First-principles data

With r2SCAN, we obtain for Ca substituting for Ba (10-fold site) in Ba3Sn5 (Cmcm) (1 in 12) a substitution energy of 0.80 eV. With r2SCAN+rVV10, we obtain for a sheet of PdV2S2Se4 (C2/m) (2 layers) a calculated energy gap of 0.00 eV. With r2SCAN, we obtain for ScZrRuAg (P4mm, #99) an atomic volume of 18.6 Å³ per atom. Calculations on the (0001) surface of MnFe3 (P63/mmc) (3.9 Å film) with PBEsol (remark: doubtful) yield a workfunction of 5.13 eV. With HSE12, we obtain for a sheet of InGa5Se2S4 (Cm) (2 layers) an effective mass of electrons of 0.20 m_0. With PET-OMAD-S (machine-learned potential), we obtain for a V(Tl)^× center (next to 5 K, 1 Na and 6 Tl) in K8Na3Tl13 (R-3m, #166) (24-atom cell, from the pure elements) a formation energy E_f of 0.79 eV. With rVV10, we obtain for a sheet of GaSF (P3m1) (2 layers) a cleaving energy of 0.83 J/m^2. With HISS, we obtain for a (100)-oriented slab of FeCo4Ge (about 15 Å thick (on the ordered crystal's own axes), with Ir for the outermost Co) (remark: doubtful: the cells may be in different spin or electronic states, so their differences needn't come from the stated change) a mean density of states in a window of roughly ±0.2 eV centred on E_F of 0.212 states/eV per atom, a spin polarisation in the vicinity of the Fermi level of 12.87 % and a maximum spin magnetic moment on a single atom of 3.421 μB. Calculations on Y3CuAg2 (P4/mmm, #123) with AM05 (remark: doubtful) yield a mean density of states in a window of roughly ±0.4 eV centred on E_F of 0.818 states/eV per atom. With PET-OMat-S (machine-learned potential), we obtain for a Pt(Fe) center (site 1 of 4) in Sc3Fe8Ga (Cm, #8) (1 in 24) a substitution energy of -1.13 eV. Calculations on a 2D sheet of Mo4Se7S (R3m, #160) (1 layer) with GW (G₀W₀@r2SCAN) yield a calculated lowest direct bandgap of 2.401 eV. With r2SCAN, we obtain for a Ni(Fe) center in Co2FeSi (P4/mmm, #123) (1 in 8) a mean density of states in a window of roughly ±0.4 eV centred on E_F of 0.324 states/eV per atom, a spin polarisation in the vicinity of the Fermi level of 5.73 %, a total spin magnetic moment of the cell of 41.8 μB and a maximum spin magnetic moment on a single atom of 2.984 μB. Calculations on InAl5AsSb5 (P3m1) with r2SCAN yield an a-axis length of 4.363 angstrom and a c-axis lattice parameter of 21.31 angstrom. Calculations on the (100) face of CaCuAl (I4/mmm, #139) (6.5 Å film) with PBEsol (remark: doubtful) yield a mean density of states in a window of roughly ±0.2 eV centred on E_F of 0.407 states/eV per atom. Calculations on the (110) face of LiNbIrAl (F-43m, #216) (4.3 Å film) with vdW-DF3-opt2 (remark: doubtful: it includes the strain energy of another functional's geometry) yield an E_surf of 2.27 J/m^2. With LDA, we obtain for a Pb(In) center in InAl5Sb6 (P3m1, #156) (1 in 4) (remark: doubtful) a total spin magnetic moment of the cell of 0.491 μB and a maximum spin magnetic moment on a single atom of 0.146 μB. Calculations on MgZrTiO5 (C2/m, #12) with SevenNet-l3i5 (machine-learned potential) yield a heat of formation of -3.06 eV per atom. With r2SCAN, we obtain for a vanadium atom occupying a Ta lattice site in TaZn2Al5 (C2/m, #12) (1 in 4) an a-axis length of 5.539 angstrom, a b-axis lattice constant of 5.410 angstrom, a c-axis lattice parameter of 8.557 angstrom, an average nearest-neighbor distance at the 12-coordinate dopant site of 2.771 angstrom and a relative change in volume per atom of -1.024 %. With PET-OMat-S (machine-learned potential), we obtain for the (101) face of CaZr4Zn5 (P4/mmm, #123) (6.6 Å film) an E_surf of 1.37 J/m^2. With PET-OMat-S (machine-learned potential), we obtain for the (100) face of VGeSb (P4/nmm, #129) (5.4 Å film) an E_surf of 1.24 J/m^2. Calculations on the (010) face of ScPt2Si (Cmcm, #63) (4.9 Å film) with PBEsol yield a workfunction of 3.89 eV. With HLE17, we obtain for the (11-20) surface of KScSeTe (R3m) (4.1 Å film) a calculated lowest direct bandgap of 2.243 eV. With PET-OMat-S (machine-learned potential), we obtain for the (0001) face of Pt2Cu (P63/mmc, #194) (13.2 Å film) an E_surf of 0.97 J/m^2. Calculations on the (10-10) face of TaMnGe (P-62m, #189) (5.6 Å film) with PBEsol yield an E_surf of 2.70 J/m^2. Calculations on a Ge(Al) center (site 6 of 7) in GaAl7P3As5 (Pm, #6) (1 in 14) with HSE06 yield a calculated width of the largest electronic gap close to E_F of 1.828 eV and a calculated energy of the lowest unoccupied state relative to the highest occupied state of 0.000 eV. Calculations on a neutral Cu vacancy (site 1 of 3) in ScCu9In2 (C2/m) (36-atom cell, from the pure elements) with LDA (remark: doubtful: it includes the strain energy of another functional's geometry) yield a formation energy E_f of 0.86 eV. With HSE06, we obtain for a Pd(Pt) center in Hf2V3Pt (R-3m, #166) (1 in 4) a mean density of states in a window of roughly ±0.4 eV centred on E_F of 0.592 states/eV per atom. With r2SCAN+D3(BJ)+SOC, we obtain for a V(Al)^× center (next to 4 Ag, 9 Al and 1 Sr) in SrAg5Al7 (Cm, #8) (26-atom cell) a mean density of states in a window of roughly ±0.4 eV centred on E_F of 0.287 states/eV per atom. Calculations on Ti4C2PSe (P-6m2, #187) with r2SCAN yield an a-axis length of 3.227 angstrom, a c-axis lattice parameter of 11.53 angstrom, a crystal density of 5.196 g/cm^3, a mean nearest-neighbour (NN) spacing of 2.270 angstrom and a minimum distance between any two atoms of 2.163 angstrom. Calculations on a Ti(Ni)^× center (next to 12 Ni) in TiNi7 (Fm-3m, #225) (32-atom cell, Ti-rich) with r2SCAN yield a formation energy E_f of -2.64 eV. With SevenNet-0+D3(BJ) (machine-learned potential), we obtain for MgHg4Se3STe (C2221, #20) an atomic volume of 29.0 Å³ per atom. With vdW-DF2, we obtain for a Fe(Cu) center (site 1 of 2) in Cu3Si (Pmmn, #59) (1 in 24) a mean density of states in a window of roughly ±0.4 eV centred on E_F of 0.313 states/eV per atom and a spin polarisation in the vicinity of the Fermi level of -7.71 %.